DFT results

BaFeRhP2 (barium iron rhodium phosphide) (I-4m2, tetragonal) was studied in DFT (PBEsol), where its atomic volume equals 18.3 A^3/atom. Within hybrid DFT (HSE06), the (1 0 0) face of Sr2CuWO6 (strontium copper tungstate) (I4/m, tetragonal) (8.0 Å slab) (remark: doubtful) is found to have a calculated energy band gap of 0.76 eV. A (101) slab of intermetallic ScTa2Ga4 (~13 Å thick, indexed on the ordered crystal's axes, outermost Ga replaced by Al) was studied in DFT (r2SCAN), where its density of states within about 0.2 eV of the Fermi energy equals 0.584 states/eV per atom. the (1 1 0) Tl2S2Te surface (Cmc21, orthorhombic) (11.9 Å slab) was studied in DFT (PBEsol), where its surface energy σ equals 0.24 J/m². ordered Hf1.5Zr0.5IrGa3 (R3m, rhombohedral) was studied in PET-OMat-S (machine-learned potential), where its arithmetic mean of the Voigt and Reuss shear moduli equals 67.84 GPa, its Young's modulus E in the Hill approximation equals 176.2 GPa, its highest zone-center phonon frequency of the computed cell equals 299.8 cm^-1, its E_mix (ref. Hf2IrGa3 and Zr2IrGa3, both R-3m) equals 0.433 meV/atom, its Poisson's ratio (Voigt–Reuss–Hill average) equals 0.299 and its polycrystalline longitudinal elastic wave velocity v_l equals 4.492 km/s. A neutral Cs-site vacancy (9-fold site) in SnCs3PSe7 (P-1, triclinic) (24-atom simulation cell) was studied in DFT-LDA, where its net spin magnetic moment per cell equals 0.966 μ_B and its largest local magnetic moment (spin contribution) equals 0.158 μ_B. Within DD-r2SCANH, MnNa2TeO6 (R3, rhombohedral) is found to have a calculated widest band gap in the vicinity of the Fermi level of 4.883 eV, a calculated occupied-unoccupied gap of 4.883 eV and a largest local magnetic moment (spin contribution) of 2.816 μ_B. Ta5W4Pt (P4/mmm) was studied in MACE-MPA-0 (machine-learned potential), where its lowest Γ-point phonon frequency excluding acoustic modes (imaginary reported as negative) equals 44.15 cm^-1. A (110) slab of intermetallic Ag3Al7 (approx. thickness: 12 Å, orientation: {551} (parent cubic basis), substitution: In for outermost Al) was studied in DFT (PBEsol), where its calculated energy band gap equals 0.00 eV. Within hybrid DFT (HSE06), a Sr substitutional on U in UReB3 (uranium rhenium boride) (P63/mmc, hexagonal) (substituted fraction x = 1/6) is found to have a substitution energy E_sub of 3.84 eV. Within DFT (PBEsol), Sr2IrBiO6 (strontium iridium bismuth oxide) (P-1, triclinic) (remark: not the ground state) is found to have a heat of formation of -1.79 eV/atom. intermetallic CrIr3 (Pm-3m, cubic) was studied in PBEsol+DMFT, where its largest long-lived d-shell local moment in the paramagnetic state equals 1.107 μ_B and its largest instantaneous d-electron local moment equals 2.309 μ_B. the (11-20) ZrScPSe surface (R3m, rhombohedral) (7.3 Å slab) was studied in DFT (r2SCAN), where its WF equals 3.50 eV. A Hf substitutional on Ti in SnB2TiO6 (R-3, rhombohedral) (substituted fraction x = 1/4) was studied in r2SCAN+rVV10, where its substitution energy E_sub equals -1.26 eV. ordered In0.5Al0.5Se0.875S0.125 (Pm, monoclinic) was studied in rev-vdW-DF2, where its atomic volume equals 26.8 A^3/atom. Within SOGGA11, a Ga substitutional on Al (14-fold site) in intermetallic IrCuAl2 (Cmme, orthorhombic) (substituted fraction x = 1/24) is found to have a density of states within about 0.4 eV of the Fermi energy of 0.093 states/eV per atom.